DFT results

We ran r2SCAN on r2SCAN+rVV10 geometries on a free-standing (010) film of 8 cation layers cut from antipolar orthorhombic (Pbca) ZrO2 (indexed on a 10.1 × 5.3 × 5.1 Å cell, bare) (remark: not checked against measurements) and found that its surface energy (mean of both faces) is 1.72 J/m2, its energy relative to the bulk monoclinic (P21/c) phase is 383.6 meV per cation, its energy of the crystal that it was cut from relative to the bulk monoclinic (P21/c) phase is 39.8 meV per cation and its magnitude of the difference between its faces' vacuum levels is 0.00 eV.
When a free-standing (110) film of 6 cation layers cut from tetragonal (P42/nmc) Hf0.5Zr0.5O2 (indexed on a 3.6 × 3.6 × 5.2 Å cell, Hf and Zr in alternate planes, with 2 × (O added as a peroxide) on each face per 26 Å² cell) is calculated with PBEsol on r2SCAN+rVV10 geometries (remark: not checked against measurements; it may have no barrier to the lower form; only metastable), the surface energy (mean of both faces, relative to the crystal and free O2 at 0 K) is 1.84 J/m2, the energy relative to the bulk monoclinic (P21/c) phase and free O2 at 0 K is 610.0 meV per cation, the energy change from the bare film (per O added as a peroxide, taking up O2, negative if favorable) is -0.014 eV and the magnitude of the difference between its faces' vacuum levels is 0.01 eV.
We ran HSE06 on r2SCAN+rVV10 geometries on a free-standing (101) film of 7 cation layers cut from monoclinic (P21/c) HfO2 (bare) (remark: not checked against measurements) and found that its surface energy (mean of both faces) is 1.70 J/m2, its energy relative to the bulk monoclinic (P21/c) phase is 618.1 meV per cation and its magnitude of the difference between its faces' vacuum levels is 0.00 eV.